formula, space group, case, functional, remark, result
α-germanium selenide, Pnma, "F incorporated on the Se sublattice (F_{Se}), with the pure elements as reservoirs", rev-vdW-DF2 with HSE06 band edges, not checked against measurements, formation energy (E_F = E_g/2) -1.64 eV; ground-state defect charge for E_F − E_V = E_g/2 1 e
amorphous Al2O3 with 7.2 OH per nm², -, "C atom (bonded to 2 H, C and N; one of 2 alike) of intact adsorbed trimethyl(pyrrolidino)silane, coverage 0.90 per nm²", HSE06 ΔSCF on r2SCAN+rVV10 geometries, "its lab check passed, but had no case like this; one small patch, and a learned potential made the glass; the surface is metastable, as it has a lower form; a bond of the surface opens", "E_B(C 1s) (adsorbate-free surface E_vac = 0, calibrated to one experimental line) 291.19 eV"
clean Cu(111), -, "(cyclopentadienyl)tris(dimethylamido)hafnium adsorbed on a full inhibitor layer of 1,3-dimethylimidazol-2-ylidene (bound by IMe → C5H7N2* + ½ H2; 3.4 per nm²), less one molecule per cell,, 1.48 nm² cell", transition-state theory on optB88-vdW//r2SCAN+rVV10, not checked against measurements; with estimated vibrations, Arrhenius desorption activation energy of the intact molecule at 250 °C 1.01 eV; log10(k_des/s⁻¹) for molecular desorption at 150 °C 7.1; log10(k_des/s⁻¹) for molecular desorption at 250 °C 9.4; log10(k_des/s⁻¹) for molecular desorption at 350 °C 11.0
gas-phase dissociative electron attachment e⁻ + SeMe(NHMe) → Se(NHMe)⁻ + CH3, -, -, ωB97M-V//ωB97X-D3(BJ), not checked against measurements, thermodynamic threshold energy at 0 K 0.93 eV
bare NiAl (110) substrate, -, "surface Al atom (bonded to 6 Ni and 2 Al, and to O of the adsorbate; 0.2 Å above the adsorbate-free surface's top heavy atom) beside intact adsorbed Si(OEt)4, coverage 1.08 per nm²", r2SCAN ΔSCF on r2SCAN+rVV10 geometries, "its lab check passed, but had no case like this; partly dissociated, with a bond stretched by over 18%; its calibration, in a metal, may not carry over", "E_B(Al 2p3/2) (E_F = 0, calibrated to one experimental line) 72.88 eV"
the gas-phase dissociative electron attachment e⁻ + RuOCl3 → RuOCl2 + Cl⁻, -, -, r2SCAN-D4//ωB97X-D3(BJ), not checked against measurements; a ground state's spin is unsure, thermodynamic threshold energy at 0 K -0.88 eV
the second transition state in the aqueous cleavage of the Si-N bond of Si(CH3)(OH)2-NHSiH3 (a cluster model of SiCN) by HF with H3O⁺, -, "3 further explicit waters, etchant at 1 mol/L, its parts already together, associative path; at this point: H transfer", B3LYP-D4/C-PCM, -, Si–N(leaving group) distance 2.033 Å; modulus of the imaginary frequency ω_i 208 cm⁻¹
the reaction BH3* + Cl* → BH2* + HCl* on Rh(111), -, -, r2SCAN+rVV10//rev-vdW-DF2, "the same calculation in rev-vdW-DF2 missed its lab check; probably too high; only an estimate, as no saddle converged; the slab's lower magnetic state isn't used", activation energy relative to the separately adsorbed reactants 1.77 eV
amorphous form of InGaZnO₄, -, "Zn atom (bonded to 4 O; 2.43 Å from the defect) at interstitial H (charge -1; as a hydroxyl; nearest metals Zn at 2.4 Å, Ga at 2.6 Å, In at 2.6 Å, In at 2.9 Å and Zn at 3.2 Å)", HSE06 on r2SCAN geometries, "such values missed their lab check; a learned potential made the glass; it may ionize in a larger cell; metals trap two of the electrons, and in HSE06 such forms are almost never as stable as charge +1; includes a lasting rearrangement of the glass", ⁶⁷Zn NMR quadrupolar coupling parameter C_Q -23.7 MHz
"TiO₂:Zr (rutile, 1 Zr_Ti in 8 f.u.)", -, "(001) film at +2% biaxial strain, space group C2, the ideal rutile cell's axes a ≤ b, single domain at 0 K and fixed strain", r2SCAN+rVV10 with PBEsol's Born charges and ε∞, "this method missed its lab check; functionals disagree on how polar it is; the cell is polar, so this may be a frozen ferroelectric's response; undoped rutile TiO2 comes out much too soft", average static dielectric constant 346; static dielectric constant perpendicular to the film 184; ε_s along a 426; b-axis static dielectric constant 426; static permittivity ε_c 184
tetragonal (P42/nmc) HfO2 with Y on 12.5% of the cation sites and F on 6.25% of the anion sites, -, "stress-free, one quasi-random Hf28Y4O60F4 cell", r2SCAN+rVV10, "the tetragonal cell is distorted, and is tetragonal only on average", volume/cation 33.90 Å3
an isolated pair of neutral Mg and Rb atoms, -, "lowest electronic state found, relative to the separate atoms", scalar-relativistic r2SCAN, not checked against measurements, pair potential V(r) at r = 0.2 Å 8466.1 eV; pair potential V(r) at r = 0.25 Å 5298.9 eV; pair potential V(r) at r = 0.3 Å 3462.8 eV; pair potential V(r) at r = 0.35 Å 2360.8 eV; pair potential V(r) at r = 0.4 Å 1678.2 eV; pair potential V(r) at r = 0.45 Å 1237.6 eV
bare TiN(100), -, "inhibitor layer of benzotriazole (bound by benzotriazole → C6H4N3* + ½ H2), 1.78 nm² cell", rev-vdW-DF2//r2SCAN+rVV10, r2SCAN+rVV10 missed its lab check on layers' densities and losses; its electronic state is in doubt, incremental reaction energy per molecule from 3.4 to 3.9 molecules per nm² -1.98 eV; incremental reaction energy per molecule from 3.9 to 4.5 molecules per nm² -1.50 eV; incremental reaction energy per molecule from 4.5 to 5 molecules per nm² -0.52 eV; incremental reaction energy per molecule from 5 to 5.6 molecules per nm² 1.53 eV
alpha-GeTe, R3m, interstitial B, HSE06, a lower state may be missing; a charge may not be stable; this method missed its lab check on levels, luminescence band width at 300 K for capture of a hole by the defect with charge -3 0.19 eV
P21/c monoclinic phase of ZrO₂ with La dopants on 6.25% of cation sites and Ta co-dopants on 6.25%, -, "stress-free, one quasi-random Zr28La2Ta2O64 cell", r2SCAN+rVV10, -, monoclinic angle 98.7 deg; volume/cation 35.51 Å3
α-quartz silica, P3₂21, "O self-interstitial (Oᵢ), charge -1, spin 1/2, about C1 symmetry, nucleus: O with 2 Si at 1.60 Å, 2.73 Å from the atom with the most spin", HSE06, -, isotropic ¹⁷O HFCC -6.71 MHz; uniaxial hyperfine constant b of the oxygen-17 nucleus (A∥ = a + 2b) -1.77 MHz; C_Q(¹⁷O) -5.66 MHz; η_Q 0.05; ∫(ρ↑ − ρ↓) dV over the atom's Voronoi cell 0.010 electrons; PAW-sphere s spin population of the atom 0.001 electrons
clean Ru(0001), -, "reaction RuCp2 → C10H9Ru* + H* (by C-H scission; RuCp2 = bis(cyclopentadienyl)ruthenium) at a full inhibitor layer of bis(dimethylamino)dimethylsilane (bound by SiMe2(NMe2)2 → SiC6H17N2* + ½ H2; 1.9 per nm²), less one molecule per cell,, 1.57 nm² cell", optB88-vdW//r2SCAN+rVV10, not checked against measurements, "reaction energy with the products still adsorbed, referenced to the separated reactants -1.41 eV"
gaseous benzenethiol (PhSH), -, "C atom (bonded to H and 2 C; C-C 1.39 Å; the higher in binding energy of 2 such; one of 2 alike), isolated molecule", r2SCAN ΔSCF on r2SCAN+rVV10 geometries, -, "C 1s ionization potential (IP, relative to vacuum, aligned to one experimental line) 290.36 eV; ΔE_B(C 1s) relative to C bound to 4 H in CH₄(g) -0.48 eV; C 1s initial-state shift vs. C bound to 4 H in CH₄(g) 0.93 eV; final-state term of ΔBE(C 1s) vs. gas-phase CH₄ (reference C bonded to 4 H) -1.41 eV"
Si₂H₆* dissociation to SiH₃SiH₂* + H* over Si-terminated TiSi(210) (lattice constants b < c < a), -, -, optB88-vdW//rev-vdW-DF2, "the same calculation in rev-vdW-DF2 missed its lab check; an adsorbate has partly split; the barrier may be far too high, as the path may not begin at the reactant's lowest pose", reaction barrier measured from the adsorbed reactant 0.48 eV
gaseous PFCl, -, name: chlorofluorophosphorus, ωB97M-V without VV10//ωB97X-D3(BJ), not checked against measurements, static electronic polarizability (α_xx + α_yy + α_zz)/3 6.06 Å3
ZnO, P63mc, "inversion domain boundary of the type IDB* on (10-10), under 2% tensile biaxial strain in the plane", r2SCAN, -, expansion normal to the fault plane 0.054 Å
Cu_Ru substitutional defect at the coincidence-site interface of RuAl(110) and cubic (3C) SiC(111) with Si termination, -, "one solute atom per 1.64 nm², matched at 13:20 surface cells, rotated by 16.1°, SiC strained by 0.8% and -1.3%", RPBE, "the same calculation in r2SCAN missed its lab check; an idealized interface, with no sites tried inside the SiC; includes a transfer of charge that parted faces wouldn't have", "effect of solute on work of separation, per solute atom, Rice-Wang (positive = cohesion-enhancing, negative = embrittling), SiC-side fracture surface carrying the solute 0.89 eV"
parallel heterobilayer of SnSe₂ on HfSe₂ with AbC AbC stacking, -, "sites lettered from the bottom, anions in capitals, strained to a common lattice", r2SCAN+rVV10, not checked against measurements, calculated band-gap energy 0.81 eV
bulk solid phase of InF₃, R-3c, etch reaction InF3(s) + 2 HI(g) → InFI2(g) + 2 HF(g), RPBE//r2SCAN+rVV10, only r2SCAN+rVV10 has a lab check's verdict, overall reaction energy per atom removed 0.08 eV